First-principles data

Crystal, Space group, Method, Result
Sr2AgGe3, #69, r2SCAN, elastic stiffness C11 137 GPa; elastic stiffness C12 18.3 GPa; elastic stiffness C13 41.1 GPa; elastic stiffness C22 82.0 GPa; elastic stiffness C23 17.5 GPa; elastic stiffness C33 141 GPa
Hf2FeCoIr2Al2, P-4m2, r2SCAN, elastic stiffness C11 362 GPa; elastic stiffness C12 115 GPa; elastic stiffness C13 143 GPa; elastic stiffness C33 334 GPa; elastic stiffness C44 125 GPa; elastic stiffness C66 94.7 GPa
ScGa, Cmmm, r2SCAN, elastic stiffness C44 56.9 GPa; elastic stiffness C55 65.5 GPa; elastic stiffness C66 69.8 GPa
Ni2PtS6, #12, r²SCAN+rVV10, elastic stiffness C44 62.1 GPa; elastic stiffness C55 13.0 GPa; elastic stiffness C66 8.2 GPa; elastic stiffness C15 -0.1 GPa; elastic stiffness C25 5.6 GPa; elastic stiffness C35 27.1 GPa
Sr6ZnRu2O12, #12, r2SCAN, elastic stiffness C44 64.9 GPa; elastic stiffness C55 64.9 GPa; elastic stiffness C66 71.9 GPa; elastic stiffness C15 -0.3 GPa; elastic stiffness C25 -0.7 GPa; elastic stiffness C35 0.4 GPa
Ni3Fe(PO4)4, Pm, r²SCAN+U, elastic stiffness C44 56.5 GPa; elastic stiffness C55 54.3 GPa; elastic stiffness C66 40.2 GPa; elastic stiffness C15 -1.4 GPa; elastic stiffness C25 -0.5 GPa; elastic stiffness C35 -3.2 GPa
Y4ZrP5, #139, r2SCAN, elastic stiffness C11 187 GPa; elastic stiffness C12 77.9 GPa; elastic stiffness C13 31.5 GPa; elastic stiffness C33 232 GPa; elastic stiffness C44 55.4 GPa; elastic stiffness C66 99.2 GPa
Zr4ZnO2, Cmcm, r2SCAN, elastic stiffness C11 242 GPa; elastic stiffness C12 127 GPa; elastic stiffness C13 114 GPa; elastic stiffness C22 221 GPa; elastic stiffness C23 118 GPa; elastic stiffness C33 278 GPa
YSc2Ru3, P4/mmm, r2SCAN, elastic stiffness C11 245 GPa; elastic stiffness C12 84.8 GPa; elastic stiffness C13 85.8 GPa; elastic stiffness C33 250 GPa; elastic stiffness C44 40.3 GPa; elastic stiffness C66 39.2 GPa
RhIn2, P4/mmm, r2SCAN, elastic stiffness C11 191 GPa; elastic stiffness C12 39.0 GPa; elastic stiffness C13 77.3 GPa; elastic stiffness C33 225 GPa; elastic stiffness C44 42.3 GPa; elastic stiffness C66 30.7 GPa
BaGdCl5, #15, r²SCAN+rVV10, elastic stiffness C44 14.2 GPa; elastic stiffness C55 29.3 GPa; elastic stiffness C66 14.9 GPa; elastic stiffness C15 4.4 GPa; elastic stiffness C25 6.1 GPa; elastic stiffness C35 1.2 GPa
Y6BiAs5, #12, r²SCAN+rVV10, elastic stiffness C44 66.5 GPa; elastic stiffness C55 67.1 GPa; elastic stiffness C66 53.2 GPa; elastic stiffness C15 -19.2 GPa; elastic stiffness C25 19.4 GPa; elastic stiffness C35 0.0 GPa
Y11In6Ge4, I4/mmm, r2SCAN, elastic stiffness C11 136 GPa; elastic stiffness C12 44.2 GPa; elastic stiffness C13 35.9 GPa; elastic stiffness C33 125 GPa; elastic stiffness C44 41.2 GPa; elastic stiffness C66 49.6 GPa
Ba3Ag2Te4, #12, r²SCAN+rVV10, elastic stiffness C11 48.5 GPa; elastic stiffness C12 27.0 GPa; elastic stiffness C13 27.0 GPa; elastic stiffness C22 64.4 GPa; elastic stiffness C23 15.8 GPa; elastic stiffness C33 68.4 GPa
CaLaFeSnO6, #7, r²SCAN+U, elastic stiffness C11 281 GPa; elastic stiffness C12 123 GPa; elastic stiffness C13 123 GPa; elastic stiffness C22 267 GPa; elastic stiffness C23 115 GPa; elastic stiffness C33 271 GPa
SrPd4CuIn2, R-3m, r2SCAN, elastic stiffness C11 140 GPa; elastic stiffness C12 97.9 GPa; elastic stiffness C13 50.5 GPa; elastic stiffness C33 77.7 GPa; elastic stiffness C44 17.3 GPa; elastic stiffness C14 -16.4 GPa